First-principles data

cubic F$_4$MgRb$_2$ (No. 227)
functional: hybrid DFT (HSE06)
calculated least direct gap: 8.05 eV

NaCl-type BiSm
functional: PBEsol with Hubbard-I f levels
calculated gap in the Hubbard-I limit, where it is zero or a 4f level sets it: 0.0 eV

hcp Os
functional: DFT (r2SCAN)
density: 22.54 g/cm³
cohesive energy: 8.12 eV/atom
states at Fermi level: 0.581 per eV per atom
expt.: density 22.48 g/cm³ (hcp, 298 K), cohesive energy 187 kcal/mol, or 8.11 eV per atom (hcp, heat of sublimation)

monoclinic CoCrCs$_2$S$_4$ (No. 12)
functional: r2SCAN+rVV10
density: 3.73 g/cm³
energy above competing phases: 19 meV/atom
cohesive energy: 3.87 eV/atom

monoclinic As$_2$Bi$_7$Cr$_3$Cs$_3$ (No. 8)
functional: DFT (r2SCAN)
formation energy: -0.16 eV per atom

rhombohedral Ba$_2$MnO$_6$Ti (No. 160)
functional: r2SCAN+U
largest atomic moment: 2.61 μB
magnetisation: 0.00 T
lead of parallel spins over the best other order: -18 meV per magnetic atom

rhombohedral AgBiTe$_2$ (No. 166)
functional: DFT (r2SCAN)
formation energy: -0.18 eV per atom

hexagonal CuSnTi (No. 194)
functional: DFT (r2SCAN)
formation energy: -0.23 eV per atom